{"formula": "substrate-free ZrO2 film 6 cation layers thick, cut parallel to the (-101) plane of the monoclinic P21/c crystal", "case": "clean slab", "xc": "r2SCAN+rVV10", "remark": "not checked against measurements", "mean bond length of surface oxygen with 2 cation neighbours [angstrom]": 2.00, "average net atomic charge (Bader) of surface oxygen with 2 cation neighbors [e]": -1.29, "mean bond length of surface oxygen with 3 cation neighbours [angstrom]": 2.11, "average net atomic charge (Bader) of surface oxygen with 3 cation neighbors [e]": -1.31}
{"formula": "amorphous In-Zn oxide (In:Zn = 1:1)", "case": "In atom (with a share of the trapped electrons; neighbours O at 2.13, 2.21, 2.29 and 2.36 Å; nearest metal Zn at 2.83 Å; 1.67 Å from the defect) at an O vacancy (charge 0; the missing O was bonded to 2 In and 1 Zn; nearest metals Zn at 1.7 Å, In at 1.7 Å, In at 2.1 Å, In at 3.2 Å and In at 3.4 Å)", "xc": "LAK ΔSCF on r2SCAN geometries", "remark": "not checked against measurements; a learned potential made the glass", "ΔBE(In 3d) relative to the In mean in the defect-free film [eV]": -0.08}
{"formula": "free pair of neutral aluminum and cadmium atoms", "case": "most stable electronic state found", "xc": "scalar-relativistic r2SCAN", "gap from the lowest to the next electron configuration found with the atoms 1.4 Å apart [eV]": 0.29, "gap from the lowest to the next electron configuration found with the atoms 1.5 Å apart [eV]": 0.10, "gap from the lowest to the next electron configuration found with the atoms 1.6 Å apart [eV]": 0.07, "gap from the lowest to the next electron configuration found with the atoms 1.8 Å apart [eV]": 0.41, "gap from the lowest to the next electron configuration found with the atoms 2 Å apart [eV]": 0.74, "gap from the lowest to the next electron configuration found with the atoms 2.4 Å apart [eV]": 0.83}
{"formula": "substitutional F at the O site in a-InGaZnO with In:Ga:Zn = 4:1:1", "case": "fourfold O site in the pristine host, with Ga at 2.07 Å and In at 2.18, 2.19 and 2.20 Å", "xc": "HISS", "remark": "a learned potential made the glass; not checked against measurements; one site in one model", "ΔE_rxn of O vacancy filling (½F2 reference, charge +2 → +1, EF = EC, negative when favored) [eV]": -4.88}
{"formula": "SiCl4 on the Ni/Si-terminated NiSi(111) surface at an initial Si adatom coverage of 2.6 nm⁻²", "case": "surface cell area 1.16 nm²", "xc": "r2SCAN+rVV10//rev-vdW-DF2", "remark": "the same calculation in rev-vdW-DF2 missed its lab check on clean surfaces", "adsorption energy E_ads (negative = bound) [eV]": -0.43, "coverage-induced change in adsorption energy from the clean surface (positive if weaker) [eV]": 0.01}
{"formula": "bond cleavage in Mo(NH3)F6* yielding Mo(NH2)F6* and H* on the Mo/N-terminated (001) facet of β-phase Mo2N", "xc": "optB88-vdW//rev-vdW-DF2", "remark": "the same calculation in rev-vdW-DF2 missed its lab check; the barrier may be too low, as DFT didn't follow the whole path", "activation energy from the adsorbed reactant [eV]": 1.79}
{"formula": "gas-phase dissociative electron attachment e⁻ + HfCp2F2 → HfCp2F⁻ + F", "xc": "B2GP-PLYP-D3(BJ)//ωB97X-D3(BJ)", "remark": "not checked against measurements", "thermodynamic threshold (T = 0 K) [eV]": 6.03}
{"formula": "(La, N) co-substituted perovskite SrTiO3 (1 La on Sr sites and 1 N on O sites per 4 formula units)", "case": "most favorable arrangement found, cell and ions relaxed, space group P1, pseudo-cubic axes with a ≤ b ≤ c, monodomain fixed-strain response at 0 K", "xc": "r2SCAN+rVV10 with PBEsol's Born charges and ε∞", "remark": "this method missed its lab check; the cell is polar, so this may be a frozen ferroelectric's response; omits the quantum motion that keeps real SrTiO3 non-polar", "average total (electronic + ionic) dielectric constant": 208, "static dielectric constant along a": 209, "static permittivity εb": 126, "static dielectric constant along c": 290}
{"formula": "diamond cubic Si", "sg": "Fd-3m", "case": "interstitial Fe", "xc": "r2SCAN with HSE06 band edges", "remark": "a lower state may be missing; a further charge may be stable", "maximum stable charge state, q_max [e]": 1, "lowest charge state that is stable [e]": 0.00}
{"formula": "gaseous CdH2", "xc": "PBE0-D3(BJ)", "electric dipole moment [D]": 0.00, "energy of the highest occupied molecular orbital [eV]": -7.82, "calculated HOMO-LUMO separation [eV]": 6.98, "ZPE [kJ mol⁻¹]": 29.4, "standard-state entropy at 298 K [J/(mol K)]": 209, "strongest IR band position (harmonic) [cm-1]": 1820}
{"formula": "tetragonal P4mm BaTiO3(001) ferroelectric capacitor with Pt(001) electrodes under short-circuit boundary conditions", "case": "ferroelectric thickness 16 cation layers, lower face TiO2, upper face BaO, fcc platinum contacts strained to match it, ideally abrupt interfaces, one domain, P toward the top contact after switching on its own from the opposite direction", "xc": "HSE06 band edges on the r2SCAN+rVV10 line-up", "remark": "this method missed its lab check", "electron Schottky barrier height with polarization pointing away from the interface [eV]": 0.81, "electron barrier Φe at the interface with positive bound polarization charge [eV]": 1.46, "hole barrier height for polarization directed away from the interface [eV]": 2.54, "EF − EV at the interface that the polarisation points towards [eV]": 1.89}
{"formula": "Ba-doped tetragonal (P42/nmc) ZrO2 with Ba on 6.25% of cation sites and compensating vacancies on 3.12% of O sites", "case": "coherent with the (111) plane of the polar phase at -2% biaxial strain, in its own most stable orientation, one SQS supercell (Zr30Ba2O62)", "xc": "r2SCAN+rVV10", "remark": "not checked against measurements; the tetragonal cell is distorted, and is tetragonal only on average", "mean high-frequency relative permittivity": 4.99}
{"formula": "reaction Ti(N(CH3)2)2(NH2)(Cp)* → Ti(N(CH3)2)2(Cp)* + NH2* on N/Ti-terminated TiN(100)", "xc": "optB88-vdW//rev-vdW-DF2", "remark": "the same calculation in rev-vdW-DF2 missed its lab check", "activation energy from the adsorbed reactant [eV]": 0.94}
{"formula": "Ir interstitial in a-SiO2", "case": "Fermi level in the centre of the gap", "xc": "PBEsol on r2SCAN geometries", "remark": "not checked against measurements; a learned potential made the glass", "most stable charge state [e]": 0.00}
{"formula": "the gas-phase dissociative electron attachment e⁻ + BBr3(OMe2) → BBr2(OMe2) + Br⁻", "xc": "B2GP-PLYP-D3(BJ)//ωB97X-D3(BJ)", "remark": "not checked against measurements", "thermodynamic threshold (T = 0 K) [eV]": 0.79}
{"formula": "RuAl", "sg": "#221", "case": "uniaxial strain ⊥ (110), zero transverse strain", "xc": "r²SCAN", "longitudinal elastic constant CL in the small-strain limit [GPa]": 386}